First-principles data

Crystal	Symmetry	Case	Theory	Remark	Result
atomic H overlayer on Si-terminated RhSi(011) in the MnP structure, with axes b < a < c	-	surface cell area 1.58 nm²	rev-vdW-DF2	not checked against measurements	mean reaction energy per adsorbate for forming the adlayer from H2(g), at 24.0 nm⁻² 0.06 eV
amorphous In-Ga-Zn oxide (In:Ga:Zn = 3:1:2)	-	O atom (bonded to 3 In and 1 Ga; 3.36 Å from the defect) at interstitial H (charge -1; as a hydroxyl; nearest metals Zn at 2.5 Å, Ga at 2.6 Å, Zn at 2.6 Å, Zn at 2.6 Å and In at 2.7 Å)	HSE06 on r²SCAN geometries	such values missed their lab check; a learned potential made the glass; it may ionize in a larger cell; metals trap two of the electrons, and in HSE06 such forms are almost never as stable as charge +1; includes a lasting rearrangement of the glass	¹⁷O QCC (C_Q) 2.82 MHz
GaN(10-10) with Ga-NH2 and N-H surface groups, one on each top Ga and N atom	-	reaction N-H* + N-GaMe2* → (N)2GaMe* + CH4 (later ligand exchange; following N-H* + GaMe3 → N-GaMe2* + CH4; the grafted Ga is bonded to one N and one NH2 of the surface), 0.99 nm² surface cell	r²SCAN+rVV10	-	ZPE correction to the barrier -0.13 eV
water-solvated [RuF2(OH)2(H2O)2] complex	-	octahedral, spin multiplicity 3	B3LYP-D4/C-PCM with no outer waters	-	Ru–F bond distance 1.916 Å; shortest Ru–O(hydroxo) bond distance 1.911 Å; length of the longest ruthenium–hydroxide bond 1.916 Å; Ru–O(H2O) bond length 2.141 Å
a-InGaZnO4	-	Ga atom (bonded to 5 O; 2.46 Å from the defect) at interstitial H (charge -1; as a hydroxyl; nearest metals Zn at 2.4 Å, Ga at 2.5 Å, Ga at 2.7 Å, Zn at 2.9 Å and Zn at 2.9 Å)	DFT (r2SCAN)	not checked against measurements; a learned potential made the glass; it may ionize in a larger cell; metals trap two of the electrons, and in HSE06 such forms are almost never as stable as charge +1; without the cell's charged background, about 0.2 eV higher per unit of positive charge; with the core hole its sign may differ	initial-state ΔBE(Ga 1s) vs. the Ga mean in the defect-free film -0.05 eV; initial-state ΔBE(Ga 1s) vs. the same atom without the defect -0.16 eV
gas-phase dissociation Ga(CH2tBu)Cl2 → Ga(CH2tBu)Cl + Cl	-	-	B2GP-PLYP-D3(BJ)//ωB97X-D3(BJ)	not checked against measurements	0 K bond dissociation energy 4.34 eV
P42/nmc tetragonal Hf0.5Zr0.5O2 containing 3.12% germanium on the metal sites	-	no applied stress, one SQS realization with cell contents Zr16Hf15GeO64	r²SCAN+rVV10	-	average dynamical charge of Ge, Born (transverse) 3.85 e; average dynamical charge of Hf, Born (transverse) 5.31 e; average dynamical charge of Zr, Born (transverse) 5.40 e; average dynamical charge of O, Born (transverse) -2.65 e
H-covered Si(001)-2×1, strained by +1.5% in its plane	-	reaction H* + H* → H2(g) (recombinative desorption) at neighbouring atoms of two dimers in one row (Si-H and Si-H), 2.44 nm² cell	r²SCAN+rVV10	not checked against measurements	reaction energy to the separated products 2.29 eV; ΔE(ads. products), pre-desorption reaction energy 2.24 eV; energy of desorption of the gaseous product 0.05 eV
an isolated pair of neutral Tc and Ir atoms	-	lowest electronic state found, spin-unrestricted	scalar-relativistic r²SCAN	-	⟨S^2⟩ at 1.4 Å separation 2.01; ⟨S^2⟩ at 1.5 Å separation 2.01; ⟨S^2⟩ at 1.6 Å separation 2.01; ⟨S^2⟩ at 1.8 Å separation 2.01; ⟨S^2⟩ at 2 Å separation 6.06
single zirconium atom on free-standing graphene with a divacancy whose 4 rim carbons each carry one H	-	-	rev-vdW-DF2 on r²SCAN+rVV10 geometries	not checked against measurements; leaving the opening costs more	through-plane migration barrier across the sheet from the landing site 1.25 eV
Pt	Fm-3m	in shear on (110) along [001], other stresses relaxed	DFT (r2SCAN)	a lower, probably false magnetic state was set aside; sensitive to the electronic smearing; past the first instability in r2SCAN	true (Cauchy) shear stress when sheared by 17.5% 4.59 GPa
amorphous In-Ga-Zn-O (In:Ga:Zn = 10:1:1)	-	In atom (neighbours O at 2.08, 2.11, 2.11, 2.24, 2.29 and 2.52 Å; nearest metal Ga at 3.18 Å; 2.52 Å from the defect) at interstitial H (charge +1; as a hydroxyl; nearest metals In at 2.5 Å, In at 2.6 Å, In at 2.7 Å, In at 2.9 Å and In at 3.1 Å)	r²SCAN ΔSCF	not checked against measurements; a learned potential made the glass; includes a lasting rearrangement of the glass; without the cell's charged background, about 0.2 eV higher per unit of positive charge	In 3d core-level binding energy shift relative to the In average in the defect-free film 0.29 eV